First-principles data

F2 adsorbed on Si(100)-(2×1), with one OH and one H on each dimer, and every OH on the same side of the row (coverage 0.85 per nm², reacted: split into 2 × F (on Si), 1 F-F bond opened) was studied in r²SCAN+rVV10 in VASP (remark: not checked against measurements), where its energy change on reactive adsorption of the gas-phase molecule (negative if exothermic) equals -8.17 eV.
Within HSE06-D3//r²SCAN+rVV10, atomic O adsorbed on α-cristobalite SiO2(101) with 4.9 Si-CH3 per nm² (coverage 0.61 per nm², reacted: CH3O (with CH3 from the surface, on Si)) (remark: not checked against measurements; other products may be lower) is found to have an energy change on reactive adsorption of the gas-phase molecule (negative if exothermic) of -5.24 eV.
Within rev-vdW-DF2//r²SCAN+rVV10, WF₆ precursor or reactant on an unpassivated monoclinic HfO₂(001) surface (coverage 0.95 per nm², reacted: split into WOF5 (with O from the surface, on Hf) and F (on Hf), 1 W-F bond opened) (remark: not checked against measurements; the surface is metastable, as it has a lower form; other products may be lower) is found to have an energy change on reactive adsorption of the gas-phase molecule (negative if exothermic) of -3.37 eV.
Within RPBE-D3//r²SCAN+rVV10, SiH2 adsorbed on amorphous Al2O3 with 7.2 OH per nm² (coverage 0.90 per nm², reacted: SiOH3 (with OH from the surface, on Al)) (remark: not checked against measurements; one small patch, and a learned potential made the glass; the surface is metastable, as it has a lower form; other products may be lower) is found to have an energy change on reactive adsorption of the gas-phase molecule (negative if exothermic) of -2.12 eV.
Within vdW-DF2, HBr adsorbed on bare Mo(110) (coverage 0.89 per nm², reacted: split into Br (on Mo) and H (on Mo), 1 Br-H bond opened) (remark: the same calculation in r2SCAN+rVV10 missed its lab check; other products may be lower) is found to have an energy change on reactive adsorption of the gas-phase molecule (negative if exothermic) of -2.61 eV.